| formula | case | functional | remark | anharmonic wavenumber (Morse estimate) [cm-1] |
|---|---|---|---|---|
| α-cristobalite SiO2(101) surface with 4.9 single silanol groups per nm² | band of the O-H stretch of hydrogen-bonded OH bonded to Si (the higher in wavenumber of 2 such; one mode per cell) at the reacting site after the step Hf-O-H* + InMe3 → Hf-O-InMe2* + CH4 (earlier: HfCl4 binds at O-H and loses Cl as HCl, then H2O replaces the grafted group's Cl with OH, releasing HCl (three times)), supercell cross-section 1.6 nm² | r2SCAN+rVV10 | such values missed their lab check in r2SCAN+rVV10; the product may have lower forms; rough for a hydrogen-bonded group | 3165 |